First-principles data

With optPBE-vdW, we obtain for an In atom occupying a Sn lattice site in SnH2F2 in P21 (substitution level 1/6) (remark: doubtful: differences from other cells or methods may come from unequal k-meshes, smearings or other settings) a maximum site-projected spin moment of 0.417 μB. Calculations on the (110) surface of Sc5RhIn4 in P4/mmm (8.9 Å film) with DFT (LDA) yield a maximum site-projected spin moment of 0.001 μB.